{"formula": "rhombohedral LiFe₂AgO₆", "sg": "R32, no. 155", "xc": "SCAN", "remark": "doubtful: it includes the strain energy of another functional's geometry", "E_form [eV per atom]": -1.14}
{"formula": "Mo4S7Se", "sg": "Cm", "case": "+1.6% biaxial strain in the (100) plane", "xc": "PET-OMAD-S+D3(BJ) (machine-learned potential)", "mean atomic volume [Å³/atom]": 17.0}